{"compound": "stepped Ni(100) with a close-packed step and a single Ni adatom", "method": "RPBE", "dNN(Ni) at the step foot [angstrom]": 2.36, "Bader atomic charge at the step foot [e]": 0.03, "magnitude of the Hirshfeld spin moment at the step's foot [μB]": 0.86}
{"compound": "AlSb (F-43m) with Ge on 1.56% of the Al sites (2.7×10²⁰ cm⁻³)", "system": "periodic array of neutral dopants, at the undoped r2SCAN+rVV10 lattice, no spin-orbit coupling", "method": "TASK on r²SCAN geometries", "remark": "not checked against measurements", "calculated change in the gap between the host-like VBM and CBM on doping [eV]": 0.008}
{"compound": "diamond (C)", "system": "Be_C defect, charge +1, spin 3/2, about Td symmetry", "method": "DD-PBE0 on HSE06 geometries", "remark": "such values missed their lab check; not corrected for spin contamination; values under 150 MHz may be the supercell's", "electron spin dipole-dipole part of the fine-structure parameter D [MHz]": 0.00, "magnitude of the zero-field splitting parameter E (spin-spin contribution only) [MHz]": 0.00}
{"compound": "the aqueous cleavage of the Ge-Si bond of Ge(OH)2-Si on an edge of a ten-atom cage cut from silicon and capped with H, as on a (100) face, with Si elsewhere (a cluster model of SiGe) by HF", "system": "3 further explicit waters, etchant at 1 mol/L, associative path", "method": "ωB97M-V/C-PCM//B3LYP-D4", "remark": "this method missed its lab check", "Gibbs free energy of association of the separated reactants into the reactant complex at 25 °C [kJ/mol]": 10.9, "G(TS1) − G(separated reactants) for Ge–F formation at 25 °C [kJ/mol]": 66.7, "Gibbs free energy of the first intermediate (adduct) relative to the separated reactants at 25 °C [kJ/mol]": 58.5, "ΔG of the second intermediate vs. separated reactants (bond broken, new group bound to the center, 25 °C) [kJ/mol]": 130.7, "ΔG(TS3, 2 H transfers) vs. separated reactants at 25 °C [kJ/mol]": 133.9, "ΔG of the product complex vs. separated reactants (25 °C) [kJ/mol]": -5.1}
{"compound": "amorphous In-Ga-Zn oxide (In:Ga:Zn = 1:4:1)", "system": "O atom (bonded to 1 In, 1 Ga and 1 Zn at 1.81 to 2.12 Å), defect-free, quenched sample 6", "method": "HSE06 on r²SCAN geometries", "remark": "such values missed their lab check; a learned potential made the glass", "¹⁷O NMR quadrupolar coupling parameter C_Q [MHz]": 5.52}
{"compound": "clean (2 × 1) Si(001) surface", "system": "band of the As-H stretch of AsH2 bonded to Si (the lower in wavenumber of 2 such; one mode per cell) at the reacting site after the step AsH3(g) → AsH2* + H* (at the two atoms of one dimer (bare Si and bare C)), 2.4 nm² cell", "method": "DFT (PBEsol)", "remark": "the product may have lower forms", "mean length of the bonds involved in the stretch [angstrom]": 1.540}
{"compound": "anatase TiO₂", "space_group": "I4₁/amd, #141", "system": "Co_Ti defect, net spin 3 μB at charge +2 and 2 μB at charge +1, in a metastable form at charge +2", "method": "HSE06 + one-dimensional multiphonon theory", "remark": "the same atoms are lower as another defect; the host also self-traps holes; from an extrapolated curve; such values missed their lab check badly, and real capture can be far faster", "direct NMP hole capture cross section, 300 K, charge state +1 [cm²]": 3.5e-16, "direct NMP hole capture cross section, 150 K, charge state +1 [cm²]": 2e-16, "direct NMP hole capture cross section, 450 K, charge state +1 [cm²]": 4.5e-16, "hole capture coefficient Cp at 300 K by direct multiphonon capture, initial charge state +1 [cm³/s]": 3.4e-09, "activation energy of the hole capture cross section near 300 K for charge state +1 [eV]": 0.02}
{"compound": "sublimation 1/2 In2(C7H16NO2)2(Me)4(s) → InC9H22NO2(g) (C7H16NO2 has SMILES COCCNCC(C)(C)[O-])", "system": "molecular crystal, space group P-1, 2 formula units per primitive cell, hypothetical packing copied from the Al analogue", "method": "PBE0-D4//rev-vdW-DF2", "remark": "the same calculation in rev-vdW-DF2 missed its lab check on differences between like compounds", "static energy of sublimation ΔE_sub, phonons and molecular vibrations excluded [kJ/mol]": 132.0, "ΔH_subl at 298 K (est., static energy less 2RT) [kJ/mol]": 127.0}
{"compound": "gaseous Y(NH2)(NMe2)2", "system": "name: amidobis(dimethylamido)yttrium", "method": "binary-encounter-Bethe (BEB) theory on G0W0 levels//ωB97X-D3(BJ)", "remark": "not checked against measurements", "Maxwellian-averaged ionization rate coefficient at an electron temperature of 2 eV [m³/s]": 1.4e-15, "Maxwellian-averaged ionization rate coefficient at an electron temperature of 3 eV [m³/s]": 8.4e-15, "Maxwellian-averaged ionization rate coefficient at an electron temperature of 5 eV [m³/s]": 4.4e-14, "Maxwellian-averaged ionization rate coefficient at an electron temperature of 10 eV [m³/s]": 2e-13}
{"compound": "amorphous In-Zn oxide (In:Zn = 2:1)", "system": "O atom (neighbours In at 2.09 Å (which has 5 O), In at 2.16 Å (5 O), In at 2.23 Å (5 O), In at 2.25 Å (6 O); 2.48 Å from the defect) at an O vacancy holding one H (charge +1; as H on metal; the missing O was bonded to 3 In and 1 Zn; nearest metals Zn at 2.0 Å, In at 2.1 Å, In at 2.2 Å, In at 2.8 Å and In at 3.5 Å)", "method": "DFT (r2SCAN)", "remark": "not checked against measurements; a learned potential made the glass; without the cell's charged background, about 0.2 eV higher per unit of positive charge; with the core hole its sign may differ", "O 1s XPS binding energy shift (initial-state approximation) referenced to the mean of all O sites in the defect-free film [eV]": 0.64, "initial-state contribution to the O 1s binding energy shift, referenced to the same atom with no defect present [eV]": 0.38}
{"compound": "o-HfO₂", "space_group": "Pca2₁, #29", "system": "N_O-Ta_Hf complex, charge +1, at a 3-fold site of O, C1 symmetry", "method": "RPBE at r²SCAN's lattice", "length of the defect's N-Ta bond [angstrom]": 1.992}
{"compound": "AlN", "system": "Zn_Al-Zn_Al complex, charge -1, spin 1/2, about Cs symmetry, nucleus: Al with 4 N at 1.87 to 1.91 Å, 4.36 Å from the atom with the most spin, mean of 2 alike", "method": "DD-PBE0 on HSE06 geometries", "remark": "the isotropic part lacks core polarization", "isotropic component of the aluminum-27 hyperfine interaction [MHz]": -4.14, "axial part b of the aluminum-27 hyperfine interaction (A∥ = A_iso + 2b) [MHz]": 0.58}
{"compound": "cubic zinc-blende AlN with 12.5% of the cations substituted by Ca and 12.5% by Sn", "system": "stress-free, one quasi-random Al36Ca6Sn6N48 cell", "method": "r²SCAN+rVV10", "remark": "the same calculation in HSE06 missed its lab check", "calculated electronic band gap (counting any defect levels) [eV]": 1.87}
{"compound": "Rh growth on Rh(111) by thermal ALD with dicarbonyl(ethylcyclopentadienyl)rhodium followed by O₂ and then H₂", "system": "doses: 10 Pa for 2 s then 100 Pa for 10 s then 100 Pa for 10 s, with 5 s purges", "method": "a mean-field microkinetic model on RPBE//rev-vdW-DF2 (worse than guessing on published processes)", "remark": "this model missed its lab check; the model has no sink for the precursor's carbon, so any that stays limits growth; unlimited, CVD-like growth from an endless supply of gas, with solid C favoured", "net growth per cycle of rhodium at a deposition temperature of 100 °C [atoms/nm²]": 4.7}
{"compound": "interstitial H near the SiO₂/Si(111) interface", "system": "0.8 Å into the amorphous SiO2 from interface 2, bonded to 1 O at charge +1, bonded to 1 Si at charge -1, Fermi level at the VBM of Si, against H2 molecules", "method": "DFT (r2SCAN)", "remark": "one site in one model; not checked against measurements", "E_form(q = +1) [eV]": 0.85, "E_form(q = -1) [eV]": 1.73}
{"compound": "cubic In₂O₃", "system": "Hg_In defect, charge 0, spin 1/2, on the In site with 6 O at a mean 2.19 Å, about C2 symmetry, nucleus: In with 6 O at 2.16 to 2.19 Å, 2.19 Å from the atom with the most spin, mean of 2 alike", "method": "hybrid DFT (HSE06)", "¹¹⁵In nuclear quadrupole coupling constant [MHz]": 159, "nuclear quadrupole coupling asymmetry η": 0.04, "local spin population from Voronoi analysis [electrons]": 0.000, "s-projected spin magnetization within the atom's PAW sphere [electrons]": -0.002, "p-projected spin magnetization within the atom's PAW sphere [electrons]": -0.001, "d-projected spin magnetization within the atom's PAW sphere [electrons]": 0.002}